Computed values

We ran DFT-r2SCAN on PdPtAu (space group P3m1) and found that its principal EFG component V_zz at the Au site is -0.63 ×10²¹ V/m², its quadrupole asymmetry parameter for gold is 0.00, its Au quadrupolar coupling constant C_Q (absolute value) is 8.27 MHz and its max. NQR freq. (Au) is 4.14 MHz.
We ran DFT-r2SCAN on In1 Ir1 Sr1 (space group Pnma) and found that its Ir quadrupolar coupling constant C_Q (absolute value) is 214 MHz and its max. NQR freq. (Ir) is 121 MHz.
We ran r2SCAN with spin–orbit coupling on Ag1 C2 Fe1 O6 (space group R-3) and found that its Fe orbital moment for magnetization along the b axis is 0.019 μB and its m_L(Fe) with the spin axis along [0.82 0.42 1] is 0.019 μB.
We ran r2SCAN shifted to the HSE06 gap on C2 Cu1 K1 O6 (space group R-3) and found that its α_dir(589 nm) is 6.5 per μm.
We ran r2SCAN+rVV10 with HSE06 band edges on Gd substituting for Sn in S4 Sn3 Sr1 (space group Pm) (site 1a at 0.21 0 0.51, in the growth that favours it most) (remark: further charges may be stable) and found that its formation energy in the +1 charge state with the Fermi level at the valence band maximum is 0.25 eV and its formation energy in the 0 charge state with the Fermi level at the valence band maximum is 1.32 eV.
When Cu2 Ni3 Pt2 (space group C2/m) is calculated with r2SCAN with spin–orbit coupling, the m_L(Pt) with the spin axis along [1 0 −0.82] is 0.077 μB and the m_L(Cu) with the spin axis along [1 0 −0.82] is -0.002 μB.
When Au4 Ba8 Pt1 (space group R-3m) is calculated with DFT-r2SCAN, the principal EFG component V_zz at the Pt site is -2.59 ×10²¹ V/m² and the quadrupole asymmetry parameter for platinum is 0.00.
We ran HSE06 with spin–orbit coupling on Ba2LaSnS5 (space group Cmc21) and found that its intrinsic a-axis thermopower at room temperature is 1 μV/K, its intrinsic a-axis thermopower at 600 K is 3 μV/K and its intrinsic a-axis thermopower at 900 K is 4 μV/K.
When Cu2Ti3Nb(PO4)6 (space group R3) is calculated with r2SCAN+U shifted to the HSE06 gap, the α_dir(589 nm) is 9.9 per μm.
When TaFe2Pt8 (space group C2/m) is calculated with r2SCAN with spin–orbit coupling, the Ta orbital moment for magnetization along the b axis is -0.021 μB, the Fe orbital moment for magnetization along the b axis is 0.068 μB, the μ_orb of Ta (spins ∥ [101]) is 0.000 μB and the μ_orb of Fe (spins ∥ [101]) is 0.068 μB.
We ran DFT-r2SCAN on Co2 Ir1 Rh1 (space group P4mm) and found that its principal EFG component V_zz at the Rh site is 0.08 ×10²¹ V/m², its principal EFG component V_zz at the Ir site is 4.58 ×10²¹ V/m², its quadrupole asymmetry parameter for iridium is 0.00, its Ir quadrupolar coupling constant C_Q (absolute value) is 90.3 MHz and its max. NQR freq. (Ir) is 45.2 MHz.
When Cs1 O8 S2 V1 (space group P-3) (at 600 K) is calculated with r2SCAN+U, the frequency below which phonons contribute 50% of κ_L is 89 cm^-1 and the frequency below which phonons contribute 90% of κ_L is 1073 cm^-1.
We ran r2SCAN+rVV10 with HSE06 band edges on Pt(001)/NaTaO3(010) (orthorhombic perovskite type) and found that its electron barrier height is 1.34 eV.
We ran DFT-r2SCAN on Ir1 Mg1 Tb4 (space group F-43m) and found that its principal EFG component V_zz at the Ir site is 28.4 ×10²¹ V/m² and its quadrupole asymmetry parameter for iridium is 0.00.
We ran r2SCAN with spin–orbit coupling on holes in the valence band of Ba2 Se3 Te1 (space group Immm) (remark: The undoped crystal's own electrons and holes change the coefficient by 10 μV/K or more up to 10²¹ per cm³ at 300 K, up to 10²¹ at 600 K and up to 10²¹ at 900 K, and the second set's often at heavier doping and lower temperature too. Those values, of which some even have their sign reversed, hang on the overlap, and on giving electrons and holes the same relaxation time. r2SCAN can close a real gap. HSE06 gives these bands no gap) and found that its thermopower at room temperature for a doping level of 1e+18 cm⁻³ is -1 μV/K, its thermopower at room temperature for a doping level of 1e+19 cm⁻³ is -1 μV/K and its thermopower at room temperature for a doping level of 1e+21 cm⁻³ is -4 μV/K.
We ran DFT-r2SCAN on Ba1 Ge2 Hf1 O7 (space group C2) and found that its rms vibrational amplitude of Ge in the a direction at 298 K is 0.064 angstrom, its RMS atomic displacement (Ge, b axis, 298 K) is 0.070 angstrom, its 298 K rms displacement ⟨u_c²⟩^(1/2) of germanium atoms is 0.063 angstrom, its rms vibrational amplitude of O in the a direction at 298 K is 0.094 angstrom, its RMS atomic displacement (O, b axis, 298 K) is 0.091 angstrom and its 298 K rms displacement ⟨u_c²⟩^(1/2) of oxygen atoms is 0.095 angstrom.
We ran r2SCAN with HSE06 band edges on Ba on the Pt site in Ba2 O6 Pt1 Zr1 (space group Fm-3m) (remark: further charges may be stable) and found that its classical electron capture barrier for charge state -1 is 0.32 eV.
When Al1 Cu2 Hf2 In1 Pt2 (space group P-4m2) is calculated with DFT-r2SCAN, the principal EFG component V_zz at the Pt site is 6.27 ×10²¹ V/m² and the quadrupole asymmetry parameter for platinum is 0.63.
We ran DFT-HSE06 on F6 Mg1 Na1 Rb2 (space group Fm-3m) and found that its calculated energy gap is 0.51 eV.
We ran DFT-r2SCAN on Ga1 K1 O12 P4 (space group C2/m) (at 300 K) and found that its percentage of the inverse lifetime of heat-carrying phonons due to four-phonon collisions is 14 and its coherence contribution to lattice thermal conductivity in percent is 26.
When interstitial Bi in Ca2BiF (space group P21/c) is calculated with DFT-HSE06 (remark: further charges may be stable), the (-1/+1) defect level above the top of the valence band is 0.62 eV and the (-1/+1) defect level below the bottom of the conduction band is 0.94 eV.
When Br6 Na1 Re1 (space group C2/m) is calculated with DFT-r2SCAN, the spin-wave stiffness is 414 meV Å² and the micromagnetic exchange constant is 1.4 pJ/m.
We ran r2SCAN with spin–orbit coupling on Cr1 Na4 O4 (space group P-1) and found that its m_L(Cr) with the spin axis along [−0.55 1 0.06] is -0.027 μB and its μ_orb of Cr (spins ∥ [4 1 −2]) is -0.026 μB.
When electrons in BaNb2O3(PO4)2 (space group R-3c) is calculated with r2SCAN with spin–orbit coupling, the (S²σ/τ)_max at room temperature is 26 ×10¹⁰ W/(m K² s), the (S²σ/τ)_max at T = 600 K is 35 ×10¹⁰ W/(m K² s) and the (S²σ/τ)_max at T = 900 K is 40 ×10¹⁰ W/(m K² s).